When the reaction [C2H3O2]* + Hf(MeCp)2Me2 → Me* + [C2H3O2]Hf(MeCp)2Me (Hf(MeCp)2Me2 = dimethylbis(methylcyclopentadienyl)hafnium) at a full inhibitor layer of acetic acid (bound by AcOH + NH2* → C2H3O2* + NH3; 4.3 per nm²), less one molecule per cell, on a-Si$_{3}$N$_{4}$ slab terminated by NH$_{2}$ (4.3 nm⁻²) and NH (4.3 nm⁻²) (1.16 nm² surface unit cell) is calculated with rev-vdW-DF2//r2SCAN+rVV10 (remark: not checked against measurements; its edge-sharing tetrahedra may be unusually reactive; one patch of a glass that a learned potential made; the slab has a lower form), the reaction energy (from the separated reactants to the adsorbed products) is -1.55 eV and the reaction energy (from the separated reactants to the separated products) is -0.85 eV.

We ran ωB97M-V//ωB97X-D3(BJ) on dissociative electron ionisation of isolated Mo(CO)₅(PF₃) (products: Mo(CO)₄(PF₃), CO⁺, 2 e⁻) (remark: not checked against measurements) and found that its thermochemical threshold energy at 0 K is 15.83 eV.

We ran r2SCAN+SOC on WC-type tantalum(III) nitride (remark: not checked against measurements) and found that its product ρλ of resistivity and mean free path (constant mean free path, along a) is 620 ×10⁻¹⁶ Ω m², its product ρλ of resistivity and mean free path (constant mean free path, along c) is 820 ×10⁻¹⁶ Ω m² and its product ρλ of resistivity and mean free path (constant mean free path, averaged over directions) is 675 ×10⁻¹⁶ Ω m².

When a vacancy of Ge next to a vacancy of Ge in diamond-cubic Ge [Fd-3m] (at the measured lattice, charge -3, spin 1/2, about C1 symmetry, nucleus: Ge with 3 Ge at 2.49 to 2.53 Å, 4.28 Å from the atom with the most spin) is calculated with PBEsol on HSE06 geometries (remark: probably depends on the cell's size; sensitive to the k-mesh), the net spin on the atom (in its Voronoi cell) is 0.022 electrons.

We ran r2SCAN+rVV10 on r2SCAN geometries on an extra In atom in fluorosilicate glass (SiOF) with 7% F (+1 charge state, Fermi level at the middle of the gap, averaged over supercells using the most stable site in each) (remark: not checked against measurements; the glass is a bond-switching model) and found that its solution energy (against bulk In) is 0.20 eV and its solution energy (against a free In atom) is -2.44 eV.

When the surface reaction TiBr$_{2}$* → TiBr* + Br* on the Al-terminated γ-TiAl(110) surface is calculated with r2SCAN+rVV10//rev-vdW-DF2 (remark: this method puts whole depositions too far uphill; the energy of spin polarization is rev-vdW-DF2's; the slab's lower magnetic state isn't used), the reaction energy (each species adsorbed separately) is 0.85 eV.

We ran r2SCAN on a Zn atom (bonded to 4 O; 3.98 Å from the defect) at an O vacancy holding two H (charge +2; as one H on metal and a hydroxyl; the missing O was bonded to 1 In and 3 Zn; nearest metals Zn at 1.9 Å, Zn at 1.9 Å, In at 2.4 Å, Zn at 2.5 Å and Zn at 3.0 Å) in In-Zn-O in the amorphous phase (In:Zn at. ratio 1:3) (remark: not checked against measurements; a learned potential made the glass; without the cell's charged background, about 0.2 eV higher per unit of positive charge; with the core hole its sign may differ) and found that its initial-state Zn 1s binding-energy shift (relative to its element's mean in the defect-free film) is -0.06 eV and its initial-state Zn 1s binding-energy shift (relative to the same atom without the defect) is 0.01 eV.

We ran scalar-relativistic r2SCAN on an isolated neutral Re–Re atom pair (spin-polarized (unrestricted), lowest state found) and found that its expectation value of S² (0.45 Å apart) is 2.01, its expectation value of S² (0.5 Å apart) is 0.00, its expectation value of S² (0.6 Å apart) is 2.03, its expectation value of S² (0.7 Å apart) is 6.00, its expectation value of S² (0.8 Å apart) is 6.00 and its expectation value of S² (0.9 Å apart) is 2.56.

We ran optB88-vdW//rev-vdW-DF2 on cleavage of SiClN(CH$_{3}$)$_{2}$* into N(CH$_{3}$)$_{2}$* and SiCl* on PtSi(011) terminated by Si (axis convention b < a < c) (remark: not checked against measurements) and found that its reaction energy (each species adsorbed separately) is -0.03 eV.

We ran HSE06 (relaxed in HSE06) on fluorine substituting for oxygen in amorphous indium zinc oxide with In:Zn = 5:1 (at an O site with original In–O bond lengths of 2.04, 2.11 and 2.15 Å) (remark: a learned potential made the glass; not checked against measurements; one site in one model) and found that its reaction energy of filling the O vacancy (negative if favourable) (from ½F2, charge 0 when empty and +1 when filled, Fermi level at the conduction band minimum) is -4.76 eV and its reaction energy of filling the O vacancy (negative if favourable) (from ½F2, charge +2 when empty and +1 when filled, Fermi level at the conduction band minimum) is -4.27 eV.

We ran r2SCAN ΔSCF on an In atom (with a share of the trapped electrons; neighbours O at 2.11, 2.17, 2.28, 2.28 and 2.46 Å; nearest metal Ga at 2.81 Å; 2.15 Å from the defect) at an O vacancy (charge 0; the missing O was bonded to 1 In and 3 Ga; nearest metals Ga at 1.3 Å, In at 2.2 Å, Ga at 2.4 Å, Ga at 3.0 Å and In at 3.5 Å) in In-Ga-O in the amorphous phase (In:Ga at. ratio 1:5) (remark: not checked against measurements; a learned potential made the glass) and found that its core-level In 3d binding-energy shift (relative to its element's mean in the defect-free film) is -0.46 eV.

We ran PBEsol on diffusion of the $\mathrm{Si_{Zr}}$-$\mathrm{v_{Zr}}$ complex in baddeleyite (zirconium(IV) oxide) (path: the lowest for long-range travel within one plane, charge -4) (remark: a rival form or path lies close; not checked against measurements) and found that its lowest principal value of the saddle's elastic dipole less the ground state's orientation average (positive if it expands the crystal) is -30.2 eV, its middle principal value of the saddle's elastic dipole less the ground state's orientation average (positive if it expands the crystal) is -18.0 eV and its highest principal value of the saddle's elastic dipole less the ground state's orientation average (positive if it expands the crystal) is -0.8 eV.

When a Zn atom (bonded to 5 O at 1.98 to 2.31 Å) in amorphous mixed oxide of indium, gallium and zinc in the atomic proportions 1:1:2 (melt-quench model no. 3, without defects) is calculated with LAK on r2SCAN geometries (remark: such values missed their lab check; a learned potential made the glass), the quadrupole coupling C_Q of ⁶⁷Zn is -13.6 MHz.

We ran r2SCAN+rVV10 on polar orthorhombic (Pca21) HfO2 with Ce on 12.5% of the cation sites, with the dopants clustered on neighbouring sites (stress-free, Hf28Ce4O64 cell, uniform polarization reversal with the polar and spacer layers swapping roles) (remark: not checked against measurements; another path to the same state is lower) and found that its switching barrier is 77.4 meV per formula unit.

When the gas-phase ion-pair formation e⁻ + InCl(OMe) → In(OMe)⁺ + Cl⁻ + e⁻ is calculated with r2SCAN-D4//ωB97X-D3(BJ) (remark: not checked against measurements), the thermochemical threshold energy at 0 K is 6.90 eV.

We ran r2SCAN+rVV10 on the short-circuited CoSi$_{2}$/o-Hf$_{0.5}$Zr$_{0.5}$O$_{2}$/CoSi$_{2}$ heterostructure (polar Pca2_1 phase, Co-terminated electrodes, all layers (001)-oriented) (8 cation planes thick, ordered alloy, fluorite-type CoSi2 strained to fit the film, abrupt single-domain model, polarization counted from cubic fluorite, polarized from bottom to top, with one O moved from the film's outermost layer into the electrode at the bottom interface, one per 53 Å², neutral cell, planes counted from the interface that the polarization points away from) (remark: not checked against measurements; the electrode is strained by up to 5.1%) and found that its out-of-plane polar cation-anion offset in cation plane 2 is 0.41 Å, its out-of-plane polar cation-anion offset in cation plane 3 is 0.38 Å, its out-of-plane polar cation-anion offset in cation plane 4 is 0.38 Å, its out-of-plane polar cation-anion offset in cation plane 5 is 0.38 Å, its out-of-plane polar cation-anion offset in cation plane 6 is 0.39 Å and its out-of-plane polar cation-anion offset in cation plane 7 is 0.41 Å.

When perovskite-structured AgTaO$_{3}$ (R$\bar{3}$c symmetry, under stress-free conditions) is calculated with r2SCAN+rVV10 (remark: not checked against measurements), the effective coordination number of Ta is 6, the largest displacement of Ta from its ideal site is 0.00 Å and the largest displacement of O from its ideal site is 0.34 Å.

When the reaction in which Br$_{2}$ in water oxidizes the gallium–arsenic bond of the GaAs model cluster Ga(OH)$_{2}$(H$_{2}$O)-AsH$_{2}$ (1 M etchant, +3 explicit H2O, multi-step oxidation) is calculated with LC-ωPBE-D3(BJ)/SMD//B3LYP-D4 (remark: this method missed its lab check; includes the metal's uptake of water; the metal may hold too few waters), the Gibbs energy of the reactant complex relative to the separated reactants (25 °C) is 8.4 kJ/mol, the Gibbs energy of the first intermediate relative to the separated reactants (with the bond whole and no new group other than water on the metal after the oxidant has split, 25 °C) is -147.2 kJ/mol, the Gibbs energy of the second intermediate relative to the separated reactants (with the bond whole and no new group other than water on the metal after the oxidant has split, 25 °C) is -170.6 kJ/mol, the Gibbs energy of the third transition state relative to the separated reactants (Ga-Br forms, Ga-As breaks and As-Br breaks, 25 °C) is -156.3 kJ/mol and the Gibbs energy of the product complex relative to the separated reactants (25 °C) is -240.8 kJ/mol.

When the fluorine–magnesium complex ($\mathrm{F_{O}}$–$\mathrm{Mg_{Si}}$) in low quartz (silicon(IV) oxide) (charge 0, spin 1/2, about C1 symmetry, nucleus: F with 1 Si at 1.63 Å and 1 Mg at 1.95 Å, part of the defect, 2.98 Å from the atom with the most spin) is calculated with HSE06 (remark: HSE06, which gave the structure, may spread the hole too far; in a test radical the isotropic part was over 25% off the all-electron value), the principal ¹⁹F hyperfine value (smallest in size) is 1.75 MHz, the principal ¹⁹F hyperfine value (middle in size) is -4.92 MHz, the principal ¹⁹F hyperfine value (largest in size) is -5.17 MHz and the core-polarization part of the isotropic ¹⁹F hyperfine coupling is 0.08 MHz.

When RuO4 adsorbed on clean ruthenium (0001) surface (surface cell area 1.01 nm², p = 10 Pa) is calculated with transition-state theory on optB88-vdW//r2SCAN+rVV10 (remark: not checked against measurements; a lower, reacted state exists), the log10 of the equilibrium fractional coverage by the intact molecule, ignoring reactions (250 °C) is 0.0.

We ran PBEsol on HSE06 geometries on the model's 2 Si atoms bonded to three N and one H in the amorphous Si3N4 in a stack of Si$_{3}$N$_{4}$ on (111) silicon (remark: atoms' shifts narrowly missed their lab check; one small model of the interface; the frozen core made Si's shifts 12% too large in test molecules; includes this model's interface dipole) and found that its mean initial-state Si 2p binding-energy shift (relative to the mean line inside the Si) is 0.74 eV, its lowest initial-state Si 2p binding-energy shift (relative to the mean line inside the Si) is 0.58 eV and its highest initial-state Si 2p binding-energy shift (relative to the mean line inside the Si) is 0.91 eV.

When the reaction Ir(EtCp)(cod)* → Ir(cyclo[CCH2CH2CHCHCH2CH2CH])(EtCp)* + H* on Ir(111) precovered with 5.0 O per nm² (1.61 nm² cell, cod: 1,5-cyclooctadiene) is calculated with rev-vdW-DF2 (remark: this method missed its lab check on clean surfaces' barriers; the barrier may be too high, as the path starts above the reactants' lowest state; any barrier to entering the layer is left out), the energy of the transition state relative to the gas-phase reactant is -0.54 eV.

We ran rev-vdW-DF2//r2SCAN+rVV10 on the reaction [C6H6N]* + MoCl5 → Cl* + [C6H6N]MoCl4 at a full inhibitor layer of aniline (bound by aniline → C6H6N* + H*; 4.5 per nm²) on bare TiSi$_{2}$(001) in the C54 phase (1.57 nm² surface unit cell) (remark: not checked against measurements; the slab has a lower form) and found that its reaction energy (from the separated reactants to the adsorbed products) is 1.11 eV and its reaction energy (from the separated reactants to the separated products) is -0.63 eV.

When an In atom (bonded to 6 O; 2.78 Å from the defect) at interstitial H (charge +1; as a hydroxyl; nearest metals Zn at 2.4 Å, In at 2.6 Å, In at 2.7 Å, In at 2.8 Å and In at 2.8 Å) in a-InGaZnO$_{4}$ obtained at a quenching rate of 3 K ps⁻¹ is calculated with r2SCAN (remark: such values missed their lab check, which had only other elements; a learned potential made the glass), the quadrupole coupling C_Q of ¹¹⁵In is -130 MHz and the field-gradient asymmetry η is 0.35.

We ran ωB97M-V//ωB97X-D3(BJ) on the gas-phase electron-impact dissociative ionization e + CBrI → CI⁺ + Br + 2e and found that its thermochemical threshold energy at 0 K is 11.23 eV.

When the reaction AcOH → C2H3O2* + H* (by C-H scission; AcOH = acetic acid) on clean cobalt (0001) surface (surface cell area 0.84 nm², p = 10 Pa) is calculated with transition-state theory on r2SCAN+rVV10 (remark: this method missed its lab check on sticking probabilities; with estimated vibrations), the log10 of the prefactor of the reaction from the adsorbed state in s⁻¹ (250 °C) is 12.6 and the log10 of the rate constant of the reaction from the adsorbed state in s⁻¹ (250 °C) is 5.7.

When the reaction O-[C3H9Si]* + Hf(NMe2)4 → O-Hf(NMe2)3* + [C3H9Si]NMe2 (Hf(NMe2)4 = tetrakis(dimethylamido)hafnium) at a full inhibitor layer of methoxytrimethylsilane (bound by SiMe3(OMe) + H* → SiC3H9* + CH4O; 2.5 per nm²), less one molecule per cell, on a-HfO$_{2}$ with an OH site density of 6.7 sites/nm² (surface cell area 1.19 nm², p = 10 Pa) is calculated with transition-state theory on HSE06-D3(BJ)//r2SCAN+rVV10 (remark: not checked against measurements; one patch of a glass that a learned potential made; with estimated vibrations), the log10 of the net rate per site in s⁻¹, ignoring competing reactions (150 °C) is -14.4, the log10 of the net rate per site in s⁻¹, ignoring competing reactions (250 °C) is -13.2 and the log10 of the net rate per site in s⁻¹, ignoring competing reactions (350 °C) is -12.3.

When P42/nmc tetragonal ZrO$_{2}$:(La,F), La on 12.5% of cation sites, F on 6.25% of anion sites (stress-free, Zr$_{28}$La$_{4}$O$_{60}$F$_{4}$ SQS supercell, one configuration) is calculated with PBEsol (remark: not checked against measurements; the tetragonal cell is distorted, and is tetragonal only on average), the mean optical permittivity is 5.32.

We ran PBEsol ΔSCF on r2SCAN+rVV10 geometries on an Al atom (in CH3AlCl; bonded to C and Cl, and to 2 N of the surface) of the adsorbed product of the step N-H* + AlMe2Cl → N-AlMeCl* + CH4 on AlN(10-10), with one NH2 on each top Al and one H on each top N (coverage 1.08 per nm²) (remark: its lab check passed, but had no case like this; the product may have lower forms) and found that its core-level Al 2p3/2 binding-energy shift (relative to the substrate's own line) is 0.60 eV.

When an added W atom in a-Ru$_{72}$B$_{28}$ (starting positions at the largest voids, after relaxation, mean over sites) is calculated with PBEsol on r2SCAN geometries (remark: not checked against measurements; a learned potential made the glass), the solution energy (against bulk W) is 0.76 eV and the solution energy at the easiest hop's saddle (against bulk W) is 2.73 eV.

We ran B2GP-PLYP-D3(BJ)//ωB97X-D3(BJ) on the gas-phase ion-pair formation e⁻ + Mo(C4H6)(CO)3 → Mo(CO)3⁻ + 1,3-C4H6⁺ + e⁻ (ligand: butadiene) (remark: not checked against measurements) and found that its thermochemical threshold energy at 0 K is 9.93 eV.

When Cu4 cluster adsorbed on clean RuAl(110) (energetically best arrangement flat on the substrate) is calculated with PBEsol, the shortest Cu-Cu distance within the cluster is 2.48 Å, the shortest distance to a surface Al atom is 2.36 Å, the net Bader charge on the cluster is -0.84 e, the net Hirshfeld spin moment on the cluster is 0.0 μB and the adhesion energy against the free cluster frozen in this shape (positive if bound) is 8.56 eV.